## adsorbed SiH3N(CH3)2 on a CoSi(100) surface terminated by cobalt and silicon and already carrying 2.6 acetylacetonate ligands per square nanometer, 1.56 nm² cell, acac: acetylacetonate
r2SCAN+rVV10//rev-vdW-DF2 results
remark: the same calculation in rev-vdW-DF2 missed its lab check on clean surfaces; it may split as it lands; the slab's lower magnetic state isn't used
energy of adsorption (negative = exothermic): -0.39 eV

## HMe-amd adsorbed on Al-terminated Ni2Al3(10-11), HMe-amd: N,N'-dimethylacetamidine
RPBE//rev-vdW-DF2 results
remark: the same calculation in rev-vdW-DF2 missed its lab check
energy of adsorption (negative = exothermic): -1.27 eV
formation energy taking CH4(g), NH3(g) and H2(g) as reference states: 4.05 eV

## SiH(CH3)3 adsorbed on Ir(111) precovered with 7.8 Si per nm², 1.03 nm² cell
RPBE//rev-vdW-DF2 results
remark: the same calculation in rev-vdW-DF2 missed its lab check on clean surfaces
energy of adsorption (negative = exothermic): 0.22 eV

## NiCl2 adsorbed on Al/Ni-terminated NiAl(110) precovered with 22.4 Ni per nm², 0.94 nm² cell
r2SCAN+rVV10//rev-vdW-DF2 results
remark: the same calculation in rev-vdW-DF2 missed its lab check on clean surfaces; the surface itself rearranges; may include the slab's own magnetism; the layer rearranges into a higher form than its reference, and a lower one may exist; an adsorbed state may be short-lived
energy of adsorption (negative = exothermic): -3.97 eV
change in E_ads with respect to the pristine surface (positive = less strongly bound): -1.21 eV

## GaEt3 adsorbed on fluorinated β-Ga2O3(010), with 2.9 terminal F and 8.7 bridging F per nm², coverage 0.73 per nm², intact
ωB97M-V//r2SCAN+rVV10 results
remark: not checked against measurements; the surface is metastable, as it has a lower form; at best metastable, as a reacted form is lower in r2SCAN+rVV10
adsorption energy, defined as E(adsorbate/surface) − E(surface) − E(free adsorbate): -1.20 eV

## HBr adsorbed on AlN(0001) with 3/4 ML F (three F per four top Al atoms), coverage 1.00 per nm², intact
r2SCAN+rVV10 results
remark: not checked against measurements; the slab has an unscreened polarization field; at best metastable, as a reacted form is lower in r2SCAN+rVV10; a bond of the surface opens
adsorption energy, defined as E(adsorbate/surface) − E(surface) − E(free adsorbate): -1.13 eV

## CH3 adsorbed on Ru(10-15) precovered with 1.2 chd per nm², 1.69 nm² cell, chd: 1,3-cyclohexadiene
RPBE//rev-vdW-DF2 results
remark: the same calculation in rev-vdW-DF2 missed its lab check on clean surfaces
energy of adsorption (negative = exothermic): -1.89 eV

## aniline adsorbed on a free monolayer of MoSe2, coverage 0.66 per nm², intact
ωB97M-V//r2SCAN+rVV10 results
remark: not checked against measurements
adsorption energy, defined as E(adsorbate/surface) − E(surface) − E(free adsorbate): -0.74 eV